Simulation summary

LaIrSi [P213] (face: (1 1 0), rich: Si) was studied in r²SCAN, where its surface energy of the most stable (110) termination in the Si-rich limit equals 1.16 J/m^2.